Computed values

| crystal | symmetry | theory | volume per atom [Å³ per atom] |
|---|---|---|---|
| NaLiBi2O6 | #146 | DFT (PBEsol) | 12.6 |